Formula  Symmetry  System  Method  Remark  Result
Ga3P2As(11-20) slab  P3m1  5.8 Å film  HSE06@PBE  -  ionization energy 5.67 eV
In4Sb3N  P-43m  -  PBE  -  volume 30.1 Å³/atom
ordered In0.75Ga0.25Se  Cm  -  PBE+D4  doubtful: it includes the strain energy of another functional's geometry  formation energy -0.49 eV/atom
beta-Ga2O3  C2/m  (100) surface, 6.1 Å film  PBE  -  surface energy 0.43 J/m2